ZrNbO<sub>4</sub> [No. 115], neutral Nb<sub>Zr</sub>, supercell size: 24 atoms | DFT (LDA) | average nearest-neighbor outward relaxation at the defect site: -0.033 Å | max. displacement of host atoms: 0.123 Å
zinc-blende GaAs [F-43m], (110) surface, 22.0 Å film | DFT (LDA) | conduction band minimum below the vacuum level: 4.43 eV [experiment: electron affinity 4.07 eV (single crystal, (110) face, photoelectric threshold minus gap)]
Ru2Al3 [I4/mmm], Hg substituting for Al (next to 6 Al and 8 Ru), 1 in 15 | DFT (r2SCAN) | a: 3.106 Å | length of lattice vector c: 14.33 Å | mean distance between the dopant and its 14 nearest neighbours: 2.853 Å | lattice volume change on a per-atom basis: 2.302 %
Zr2O2TeS [P21] | DFT (LDA) | E<sub>f</sub>: -2.50 eV/atom